First-principles data

Calculations on the aqueous cleavage of the Si-Sb bond of SiH2(OH)-SbH2 (a cluster model of antimony-doped silicon) by F⁻ with NH4⁺ (explicit solvation by 3 extra waters, 1 molar etchant in preassociated form, associative channel) with ωB97M-V/SMD//B3LYP-D4 (remark: this method missed its lab check; the change with temperature is unreliable; the vibrations don't confirm a saddle) yield an activation free energy at 80 °C (largest rise from the reactants or any earlier minimum) of 50.3 kJ mol⁻¹ and a log10 of the Eyring rate constant per bond (s⁻¹) at 80 °C and 1 M preassociated etchant of 5.4.
Calculations on the aqueous cleavage of the Ga-O bond of Ga(OH)2(H2O)-OZn(OH)(H2O)2 (a cluster model of an oxide of In, Ga, Zn or Sn, such as IGZO or ITO) by OH⁻ (3 further explicit waters, etchant at 1 mol/L, hydrolysis) with ωB97M-V/SMD//B3LYP-D4 (remark: this method missed its lab check; the change with temperature is unreliable; the metal has fewer neighbors than in many solids, so may react far more easily than its film; the metal may hold too few waters; ωB97M-V's barriers on metals are below measured ones; forms with a further bridge, which can be much lower, were left out) yield an activation free energy at 80 °C (largest rise from the reactants or any earlier minimum) of 27.5 kJ mol⁻¹ and a log10 k (Eyring, per bond, k in s⁻¹, 80 °C, 1 M etchant) of 8.8.
Calculations on the aqueous cleavage of the Si-Si bond of SiH2F-SiH3 (a cluster model of silicon) by F⁻ with NH4⁺ (3 further explicit waters, etchant at 1 mol/L, its parts already together, associative path) with ωB97M-V/SMD//B3LYP-D4 (remark: this method missed its lab check; the change with temperature is unreliable) yield an activation free energy at 80 °C (largest rise from the reactants or any earlier minimum) of 70.0 kJ mol⁻¹ and a log10 of the Eyring rate constant per bond (s⁻¹) at 80 °C and 1 M preassociated etchant of 2.5.
With ωB97M-V/SMD//B3LYP-D4, we obtain for OH⁻ attack on the Si-O bond of Si(OH)2F-OH in water (explicit solvation by 3 further H2O, 1 mol dm⁻³ etchant, by an associative mechanism) (remark: this method missed its lab check; the change with temperature is unreliable) an activation free energy at 80 °C (largest rise from the reactants or any earlier minimum) of 51.3 kJ mol⁻¹ and a log10 k (Eyring, per bond, k in s⁻¹, 80 °C, 1 M etchant) of 5.3.
Calculations on water-induced rupture of the Ge–Ge bond in the model germanium cluster GeH(OH)2-GeH3 with the aid of H3PO4 in aqueous medium (reactants plus 3 explicit H2O, etchant conc. 1 M, direct non-adduct route) with ωB97M-V/SMD//B3LYP-D4 (remark: this method missed its lab check; the change with temperature is unreliable; ωB97M-V's barriers for Ge and SiGe are far above those from measured etch rates) yield an activation free energy at 80 °C (largest rise from the reactants or any earlier minimum) of 163.7 kJ mol⁻¹, a log10 k (Eyring, per bond, k in s⁻¹, 80 °C, 1 M etchant) of -11.3, an activation free energy at 160 °C (largest rise from the reactants or any earlier minimum) of 180.4 kJ mol⁻¹ and a log10 k (Eyring, per bond, k in s⁻¹, 160 °C, 1 M etchant) of -8.8.
Calculations on Ge(OH)3–OGe(OH)3 + H3O⁺(aq) (Ge–O acid hydrolysis, GeO2 cluster model) (without additional explicit water molecules, etchant 1 mol L⁻¹, associative route) with ωB97M-V/SMD//B3LYP-D4 (remark: this method missed its lab check; the change with temperature is unreliable; with so few waters the barrier may be far off) yield an activation free energy at 80 °C (largest rise from the reactants or any earlier minimum) of 56.9 kJ mol⁻¹, a log10 k (Eyring, per bond, k in s⁻¹, 80 °C, 1 M etchant) of 4.4, an activation free energy at 160 °C (largest rise from the reactants or any earlier minimum) of 57.4 kJ mol⁻¹ and a log10 k (Eyring, per bond, k in s⁻¹, 160 °C, 1 M etchant) of 6.0.
With ωB97M-V/SMD//B3LYP-D4, we obtain for the aqueous cleavage of the Si-C bond of Si(OH)2F-CH2SiH3 (a cluster model of SiC or SiCO) by water (helped by ethylenediamine) (explicit solvation by 3 further H2O, 1 mol dm⁻³ etchant, by an associative mechanism) (remark: this method missed its lab check; the change with temperature is unreliable) an activation free energy at 80 °C (largest rise from the reactants or any earlier minimum) of 130.0 kJ mol⁻¹ and a log10 k (Eyring, per bond, k in s⁻¹, 80 °C, 1 M etchant) of -6.4.
With ωB97M-V/SMD//B3LYP-D4, we obtain for the aqueous cleavage of the Si-N bond of Si(OH)3-NHSiH3 (a cluster model of silicon nitride) by water (2 further explicit waters, in pure water, associative path) (remark: this method missed its lab check; the change with temperature is unreliable; ωB97M-V's Si-N barriers are far below those from measured etch rates) an activation free energy at 80 °C (largest rise from the reactants or any earlier minimum) of 104.2 kJ mol⁻¹, a log10(k_Eyring/s⁻¹) per bond at 80 °C in pure water of -2.5, an activation free energy at 160 °C (largest rise from the reactants or any earlier minimum) of 120.0 kJ mol⁻¹ and a log10(k_Eyring/s⁻¹) per bond at 160 °C in pure water of -1.5.
With ωB97M-V/SMD//B3LYP-D4, we obtain for the aqueous-phase scission of the Si-C linkage by HF2⁻ in the Si(OH)3-CH3 cluster representing an organosilicate low-κ dielectric (with 1 more explicit water and 1 M etchant, adduct-forming associative path) (remark: this method missed its lab check; the change with temperature is unreliable; B3LYP-D4 and ωB97M-V disagree, so the saddle may be misplaced; with so few waters the barrier may be far off) an activation free energy at 80 °C (largest rise from the reactants or any earlier minimum) of 157.0 kJ mol⁻¹ and a log10 k (Eyring, per bond, k in s⁻¹, 80 °C, 1 M etchant) of -10.4.
With ωB97M-V/SMD//B3LYP-D4, we obtain for the aqueous-phase F⁻ + SiH3-SiH3 step cleaving the Si-Si bond (cluster representation of silicon) (with 1 more explicit water and 1 M etchant, adduct-forming associative path) (remark: this method missed its lab check; the change with temperature is unreliable; rough, as its top isn't a saddle; with so few waters the barrier may be far off) an activation free energy at 80 °C (largest rise from the reactants or any earlier minimum) of 51.1 kJ mol⁻¹ and a log10 k (Eyring, per bond, k in s⁻¹, 80 °C, 1 M etchant) of 5.3.
With ωB97M-V/SMD//B3LYP-D4, we obtain for the aqueous cleavage of the Si-N bond of Si(NH2)(OH)2-NH2 (a cluster model of silicon nitride) by the HO2⁻ anion with its O-O bond intact (explicit solvation by 3 further H2O, 1 mol dm⁻³ etchant, by an associative mechanism) (remark: this method missed its lab check; the change with temperature is unreliable; ωB97M-V's Si-N barriers are far below those from measured etch rates) an activation free energy at 80 °C (largest rise from the reactants or any earlier minimum) of 44.4 kJ mol⁻¹ and a log10 k (Eyring, per bond, k in s⁻¹, 80 °C, 1 M etchant) of 6.3.
Calculations on the combined attack of HF and H3O⁺ on a SiF3-N(CH3)SiH3 cluster representing SiCN with Si–N bond rupture in aqueous medium (explicit solvation by 3 extra waters, 1 molar etchant in preassociated form, associative channel) with ωB97M-V/SMD//B3LYP-D4 (remark: this method missed its lab check; the change with temperature is unreliable; rough, as its top isn't a saddle; ωB97M-V's Si-N barriers are far below those from measured etch rates) yield an activation free energy at 80 °C (largest rise from the reactants or any earlier minimum, on or off the pathway) of 59.8 kJ mol⁻¹ and a log10 of the Eyring rate constant per bond (s⁻¹) at 80 °C and 1 M preassociated etchant of 4.0.